Calculated properties

According to hybrid DFT (HSE06), In on Si's site next to In on Si's site in diamond cubic Si [Fd-3m] (charge -1, spin 1/2, about D3d symmetry, nucleus: Si with 4 Si at 2.34 to 2.36 Å, 5.83 Å from the atom with the most spin, mean of 6 alike) has a N↑ − N↓ in the atom's Voronoi cell of 0.014 electrons, a site-projected net spin of s character (PAW sphere) of 0.001 electrons, a p-orbital spin population in the atom's PAW sphere of 0.005 electrons and a d contribution to the site's PAW-sphere spin magnetisation of 0.001 electrons.

According to r2SCAN on HSE06 geometries, the complex formed by a Si-site vacancy and the H interstitial in 4H-silicon carbide [P6₃mc, #186] (4H polytype, charge -1, spin 1, on the hexagonal site of Si, about C3v symmetry, nucleus: C with 4 Si at 1.88 to 1.90 Å, 2.97 Å from the atom with the most spin, mean of 3 alike) has a N↑ − N↓ in the atom's Voronoi cell of 0.024 electrons.

At the DD-PBE0 on HSE06 geometries level, the complex formed by Al on the Si site and the O interstitial in β-silicon nitride (charge 0, spin 1/2, about C1 symmetry, nucleus: Si with 4 N at 1.73 to 1.74 Å, 3.29 Å from the atom with the most spin) shows a N↑ − N↓ in the atom's Voronoi cell of 0.006 electrons.

According to r2SCAN on HSE06 geometries, a Hf interstitial in m-hafnium dioxide (charge +1, spin 1/2, about C1 symmetry, nucleus: Hf with 7 O at 2.04 to 2.25 Å, 5.26 Å from the atom with the most spin) has a N↑ − N↓ in the atom's Voronoi cell of 0.007 electrons.

At the PBEsol on HSE06 geometries level, Y on Si's site in α-quartz SiO2 [P3221] (charge 0, spin 1/2, about C1 symmetry, nucleus: Si with 4 O at 1.60 to 1.61 Å, 3.53 Å from the atom with the most spin) shows a N↑ − N↓ in the atom's Voronoi cell of 0.000 electrons.